Q: What does DFT (PBEsol) give for In2Au in Fm-3m (4 GPa)?
A: The electron-phonon coupling constant λ is 0.335 and the electrons' mean free path at 300 K is 18.46 nm.

Q: What does DFT (PBE) give for Cu2AgRu in P3m1?
A: The formation energy is 0.3 eV per atom.

Q: What does DFT (PBEsol) give for defect chalcopyrite Al2CdS4?
A: The density is 3.162 g/cm³, the lattice constant a is 5.522 Å and the mean distance from Al to its 4 nearest neighbours is 2.263 Å.
As measured, it has a density of 3.06 g/cm³ (thiogallate) and a = 5.564, c = 10.32 Å (thiogallate).

Task: estimate the HSE06 hybrid DFT result for TlLiO2 in I41/amd.
Answer: calculated smallest direct gap 2.495 eV

Q: What does DFT (PBEsol) give for LaSi2Ge2 in P-3m1?
A: The resistivity times mean free path, ρλ (in the basal plane) is 10.50 10⁻¹⁶ Ω m², the resistivity times mean free path, ρλ (along c) is 14.12 10⁻¹⁶ Ω m², the Poisson's ratio (Hill average) is 0.311, the longitudinal speed of sound in a polycrystal is 4.704 km/s, the transverse speed of sound in a polycrystal is 2.466 km/s and the elastic Debye temperature is 297.4 K.

Q: What does DFT-LDA give for TiSiC2 in P3m1 (-1% uniaxial strain along [0001])?
A: The electron effective mass is 0.23 electron masses.

Task: estimate the DFT-LDA result for GaScN2 in R-3m ((0001) in-plane biaxial strain of +1%).
Answer: calculated smallest direct gap 2.786 eV

Task: estimate the PW91 result for perovskite KMgF3 in Pm-3m (at 3 GPa).
Answer: electron effective mass 0.52 electron masses